Compound, Symmetry, Theory, Calculated monolayer bandgap E_g [eV]
ScInSe3, Cmc21, hybrid DFT (HSE06), 1.68